{"compound": "Tl2SeO4", "space_group": "Pnma", "method": "PBE+D3", "remark": "D3 may have made this false", "energy of formation [eV/atom]": -0.91, "observed": "formation enthalpy = -635.8 kJ/mol (298.15 K, solubility measurements)"}
{"compound": "CaSi2B2O8", "space_group": "Pnma", "method": "LDA", "energy of formation [eV/atom]": -3.12}
{"compound": "tetragonal BiOBr", "space_group": "P4/nmm", "method": "rVV10", "energy of formation [eV/atom]": -1.24, "observed": "formation enthalpy = -297 kJ/mol, or -1.03 eV/atom"}
{"compound": "TiAu2", "space_group": "I4/mmm", "method": "PET-OMat (a learned potential that was trained on PBE), at its own relaxed structure and not DFT's", "energy of formation [eV/atom]": -0.47}